DFT results

compound; symmetry; case; functional; remark; result
Ba2OsBiO6; R-3; +0.75% [1-100] uniaxial strain; rev-vdW-DF2; not the ground state; max. atomic spin moment ms 1.989 μ_B
CrSbF6; R-3; cell parameters taken from MoSbF6; PBEsol0; doubtful: it relaxed to a cell whose proportions differ from the given one's by over 8%; max. atomic spin moment ms 2.595 μ_B
Cs2KMoBrF5; I4mm; (001)-plane biaxial strain: -3%; DFT (PBEsol); -; "max. atomic spin moment ms 1.869 μ_B; E(ε) − E(0) 3.692 meV/atom; direction-averaged in-plane stress σip (positive for tension) -0.548 GPa"
VOBr; Pmmn; -; HISS; -; max. atomic spin moment ms 1.663 μ_B
Ca5VO6; C2/m; -; r²SCAN+D3(BJ); not the ground state; max. atomic spin moment ms 2.417 μ_B
Cd2MnI5Cl; Cm; -3% uniaxial strain along [100]; DFT-LDA; -; "max. atomic spin moment ms 4.492 μ_B; E(ε) − E(0) 3.832 meV/atom; tension-positive uniaxial stress -1.351 GPa"
Rb2MoOBr5; I4mm; -; DD-PBE0; -; max. atomic spin moment ms 0.492 μ_B
Mg3NiO4; Pm-3m; -; PBEsol+SOC; -; "max. atomic spin moment ms 1.236 μ_B; largest orbital moment magnitude on any atom 0.119 μ_B"